First-principles data

I4/mcm CuAl2(110) on an I4mm Pb2ZrTiO6(110) [perovskite (100)] substrate; r2SCAN+rVV10 (remark: this method failed a lab check: work of separation); work of separation: 1.42 J/m²
Fm-3m CsH(100) on a F-43m InSb(110) substrate; r2SCAN+rVV10; work of separation: 0.49 J/m²; shortest distance across: 1.79 Å; interface dipole: -2.03 eV
Fm-3m HfO2(110) with a Pna21 BiInO3(010) overlayer; r2SCAN+rVV10 with HSE06 band edges; valence offset (film less substrate): 0.36 eV
bilayer with W0.75Mo0.25Te2 on top of GaSe; r2SCAN+rVV10 with HSE06 band edges; electron barrier from the lower sheet into the upper: -0.282 eV